Calculated properties

| Crystal | Space group | System | Method | Remark | Result |
|---|---|---|---|---|---|
| Mg and Hf co-doped wurtzite AlN (16.7% and 16.7% of cation sites, respectively) | - | film orientation (0001), biaxial strain 0%, one Al₃₂Mg₈Hf₈N₄₈ SQS, switching path: uniform, via layered hexagonal | r2SCAN+rVV10 | - | volume per cation at the transition state 20.45 Å3; ratio of lattice constants c/a at the transition state 1.394; computed band gap (at the transition state) 1.22 eV |
| a Si dangling bond (backed by three C) near the interface of SiO2 on the polar faces of 4H-SiC (model 3) | - | 0.6 Å into the 4H-SiC from interface 1, the Si face, (0001), of 4H-SiC against SiO2, total charge 0, reaction: Si• + HF → Si-F + H | HISS | one path at one site in one model; the released atom ends up bonded, not free; not checked against measurements | Ea (forward) 1.28 eV; reverse energy barrier 4.17 eV; ΔE = E_final − E_initial -2.89 eV |
| NbC | Fm-3m | interstitial Ti | optB86b-vdW on r2SCAN geometries | not checked against measurements | E_sol(Ti) vs. bulk Ti 7.39 eV |
| F on O's site in amorphous In-Zn oxide (In:Zn = 2:1) | - | at an O site originally bonded to In at 2.11 Å, In at 2.14 Å, In at 2.16 Å, Zn at 2.39 Å | HSE06 | a learned potential made the glass; not checked against measurements; one site in one model | Fermi level, counted upwards from the conduction band minimum, at which the ion takes two electrons and parts into a neutral O vacancy and a distant ion (charge +1) 1.37 eV |
| α-Al2O3 | R-3c | F on O's site next to Ga on Al's site, charge 0, spin 1/2, about C1 symmetry, nucleus: Al with 6 O at 1.82 to 1.99 Å, 3.62 Å from the atom with the most spin | r2SCAN on HSE06 geometries | this charge is never the stable one | ²⁷Al nuclear quadrupole coupling constant (NQCC) -3.73 MHz; N↑ − N↓ in the atom's Voronoi cell 0.003 electrons |
| reaction [CH3][N]1[SiH]2[N]([CH3])[C]12[CH3]* → [CH3][N]1[Si]2[N]([CH3])[C]12[CH3]* + H* on Co(0001) | - | - | harmonic transition-state theory on rev-vdW-DF2 | this method missed its lab check on barriers; it probably has a faster way to split | log10 of the site-normalized backward rate constant in s⁻¹ at unit coverages, 300 °C 10.9; log10 of the reaction probability per gas-surface collision at 300 °C 0.0 |
| non-crystalline In-Zn oxide of metal composition In:Zn = 1:5 | - | Zn atom (bonded to 4 O and 1 H; to 4 O without the defect; 2.11 Å from the defect) at interstitial H (charge -1; as H on metal; nearest metals Zn at 1.7 Å, Zn at 1.7 Å, Zn at 2.1 Å, Zn at 2.6 Å and In at 3.1 Å) | r2SCAN | such values missed their lab check; a learned potential made the glass; usually not the lowest form at this charge | ⁶⁷Zn quadrupole coupling constant (C_Q) 21.9 MHz; ηQ 0.55 |
| Si-O bond breaking by H₃PO₄(aq) in SiO₂ modeled as a Si(OH)₂F-OSi(OH)₃ cluster | - | explicit solvation by 4 further H2O, 1 mol dm⁻³ etchant, by an associative mechanism | B3LYP-D4/C-PCM | this method missed its lab check | ΔG at 25 °C from the lower to the upper of the two points defining the ωB97M-V barrier 41.6 kJ/mol |
| monoclinic HfO₂ | No. 14 | Sc_Hf-V_O pair, charge +2, spin 1/2, on the O site with 3 Hf at a mean 2.08 Å, about C1 symmetry, nucleus: Hf with 7 O at 2.03 to 2.23 Å, 2.19 Å from the atom with the most spin | PBEsol on HSE06 geometries | the isotropic part lacks core polarization | isotropic hyperfine coupling constant of ¹⁷⁷Hf -9.16 MHz; axial part (A∥ − A_iso)/2 of the ¹⁷⁷Hf hyperfine tensor -0.12 MHz |
| a-In–Ga–Zn–O with cation ratio In:Ga:Zn = 4:1:1 | - | O atom (bonded to 3 In and 1 Ga; 2.46 Å from the defect) at an O vacancy with one H 3.7 Å away (charge -1; as H on metal; the missing O was bonded to 4 In; the metals nearest to the vacant site are Ga at 1.7 Å, In at 1.7 Å, In at 1.8 Å, In at 3.2 Å and Zn at 3.6 Å) | HSE06 on r2SCAN geometries | such values missed their lab check; a learned potential made the glass; it may ionize in a larger cell; metals trap two of the electrons, and in HSE06 such forms are almost never as stable as charge +1 | oxygen-17 quadrupolar coupling C_Q 4.69 MHz |
| HfS₂ (P-3m1) with 11.1% of the Hf sites occupied by V (1.7×10²¹ cm⁻³) | - | layered bulk crystal, periodic neutral dopants, pristine r2SCAN+rVV10 cell, no SOC | TASK on r2SCAN+rVV10 geometries | not checked against measurements | computed mean energy of the second-lowest majority-spin V d level in the gap above the valence band edge 0.61 eV; computed bottom of the second-lowest majority-spin V d level in the gap (above the valence band edge) 0.53 eV; computed top of the second-lowest majority-spin V d level in the gap (above the valence band edge) 0.63 eV; percentage occupation of the second-lowest majority-spin V d-derived level in the band gap 0.0 %; share on V of the second-lowest majority-spin V d level in the gap 81 % |
| NbN | No. 187 | Cd impurity, Δμi ≤ 0 and vacancy E_f ≥ 0 as the only bounds on the rich limits, no limits from other compounds | optB86b-vdW on r2SCAN geometries | the same calculation in r2SCAN missed its lab check; a structure wasn't relaxed in its final electronic state; this route is in doubt | equilibrium Ea for N-vacancy-assisted diffusion from the ground-state site, Nb-rich 8.61 eV; equilibrium activation energy for diffusion by the N vacancy mechanism, relative to its most stable site (N-rich limit) 16.63 eV |
| α-cristobalite SiO₂(101) slab with single (Q3) silanols at a coverage of 4.9 nm⁻² | - | O atom (in C4FeO4; bonded to C; O-C 1.14 Å; one of 2 alike) of the adsorbed product of the step Fe(CO)5 → Fe(CO)4* + CO, 0.61 nm⁻² coverage | r2SCAN on r2SCAN+rVV10 geometries | the product may have lower forms; less sure, as electrons probably drifted into a level that the hole pulls down | QTAIM charge of O in the presence of the core hole, including the hole's charge -0.67 e; gain in QTAIM electron population of the adsorbate due to the core hole (exaggerates the charge transfer) 0.10 |
| InAlP2 | P-4m2 | Mo on In's site, in the growth that favours it most, with chemical potentials relative to the elements of -1.16 eV for Mo and -0.5 eV for In | r2SCAN with HSE06 band edges | not checked against measurements | defect formation energy E^f for a mid-gap Fermi level 2.76 eV |
| HfZrO₄ | No. 7 | La_Hf-Ti_Hf pair, polar orthorhombic phase, alternating Hf/Zr (001) layers, charge state 0, S = 1/2, approximately C1 symmetry | PBEsol on HSE06 geometries | a lower, rearranged state exists | N↑ − N↓ summed over all Hf atoms -0.01 electrons; N↑ − N↓ summed over all La atoms 0.01 electrons; N↑ − N↓ summed over all O atoms 1.03 electrons; N↑ − N↓ summed over all Ti atoms -0.02 electrons; N↑ − N↓ summed over all Zr atoms -0.01 electrons |
| pristine Ru(0001) | - | C atom (bonded to 2 H and 2 C, and to Ru of the surface) of intact adsorbed CpH, 0.99 nm⁻² coverage | r2SCAN+rVV10 | - | minimum C–H bond length 1.10 angstrom; longest C–H bond 1.14 angstrom; bond length d(C-C) 1.52 angstrom; bond length between adsorbate C and surface Ru 2.60 angstrom; height along the surface normal, measured from the adsorbate-free slab's topmost heavy atom 2.5 angstrom |